Computed values

When an Al atom (bonded to 1 F at 1.70 Å and 4 O at 1.82 to 2.03 Å; bonded to the added F; 2.3 Å into the amorphous Al2O3 from the interface) at an As dangling bond (backed by one As, one Ga and one In) with added F (charge -2; at the interface) in a stack of Al2O3 on In0.5Ga0.5As(001) (As-term.) is calculated with PBEsol ΔSCF on HSE06 geometries (remark: atoms' shifts narrowly missed their lab check; one small model of the interface; the alloy is an ordered stand-in; the passivant doesn't stay bonded at the defect; the defect has rebonded away from its first site; the frozen core made Al's shifts 12% off in test molecules), the XPS binding-energy shift of Al 2p from the same atom's defect-free value is -1.05 eV, the initial-state contribution to the Al 2p core-level shift relative to the same atom without the defect is -1.12 eV and the ΔE_B^final(Al 2p), screening term only, vs. the same atom without the defect is 0.07 eV.
When titanium on W sites in the tetragonal WSi2(110) / Ta-terminated WC-type TaN(0001) coincidence interface (solute coverage 1 atom per 0.71 nm², 4:9 coincidence cell, 0.2° rotation, TaN strained 3.1% and 2.3%) is calculated with DFT (r2SCAN) (remark: not checked against measurements; an idealized interface, with no sites tried inside the TaN), the E_seg at the most stable segregation site, relative to a substitutional site in bulk WSi2 (negative if bound) is -0.19 eV.
When the reaction SiCl3OH* → SiCl3* + OH* on Si-terminated tetragonal WSi2(112) precovered with 12.9 O per nm² (A = 1.24 nm²) is calculated with harmonic transition-state theory on rev-vdW-DF2 (remark: this method missed its lab check on clean surfaces' barriers; the surface itself rearranges; may include a further rebuilding of the surface; only an estimate, as no saddle converged), the decadic logarithm of the reactive sticking coefficient at 300 °C in the absence of blocking by the layer is -11.5.
When an O atom (bonded to 1 In and 2 Ga at 1.86 to 2.17 Å) in amorphous indium-gallium oxide (2:1 In:Ga) (quenched structure 8, no defects) is calculated with DFT (r2SCAN) (remark: such values missed their lab check; a learned potential made the glass; the sign means little, as η is near 1), the ¹⁷O quadrupole coupling constant (C_Q) is -4.89 MHz and the asymmetry η_Q of the quadrupole coupling tensor is 0.95.
When an In atom (bonded to 4 O; to 6 O without the defect; 2.71 Å from the defect) at an O vacancy holding one H (charge -1; as H on metal; the missing O was bonded to 4 In; nearest metals In at 1.6 Å, In at 2.0 Å, In at 2.3 Å, In at 2.7 Å and In at 3.8 Å) in amorphous 4:1:1 indium-gallium-zinc oxide is calculated with DFT (r2SCAN) (remark: not checked against measurements; a learned potential made the glass; it may ionize in a larger cell; metals trap two of the electrons, and in HSE06 such forms are almost never as stable as charge +1; without the cell's charged background, about 0.2 eV higher per unit of positive charge; with the core hole its sign may differ), the In 1s binding energy shift in the initial-state approximation, relative to the In mean in the pristine film is -0.02 eV and the defect-induced initial-state shift in the In 1s binding energy of the same atom is 0.29 eV.
When the Cl-for-O substitution in amorphous Ga-Zn oxide with 1 Ga to every 5 Zn is calculated with DFT (r2SCAN) (remark: a learned potential made the glass; not checked against measurements), the standard deviation over sites of the Fermi level, counted upwards from the conduction band minimum, at which the ion takes two electrons and parts into a neutral O vacancy and a distant ion (charge +1) is 0.32 eV.
We ran r2SCAN+rVV10 on antipolar o-Hf0.5Zr0.5O2 (Pbca) with 3.12% Ba cation substitution compensated by 1.56% vacancies on the O sublattice (film constrained in plane to the (111) net of the polar phase, biaxially strained by +2%, own lowest-energy orientation, alloy modeled by one Zr16Hf15BaO63 SQS) and found that its volume per cation is 34.60 Å^3 and its average in-plane stress (positive = tensile, negative = compressive) is 7.6 GPa.
When a Ga atom (bonded to 4 O; 3.76 Å from the defect) at an O vacancy holding one H (charge -1; as H on metal; the missing O was bonded to 2 In and 1 Ga; nearest metals In at 1.9 Å, Ga at 1.9 Å, In at 2.4 Å, Zn at 2.6 Å and Zn at 3.3 Å) in amorphous 2:1:3 indium-gallium-zinc oxide is calculated with DFT (r2SCAN) (remark: such values missed their lab check; a learned potential made the glass; it may ionize in a larger cell; metals trap two of the electrons, and in HSE06 such forms are almost never as stable as charge +1), the NQCC C_Q for Ga-71 is 18.1 MHz and the asymmetry η_Q of the quadrupole coupling tensor is 0.36.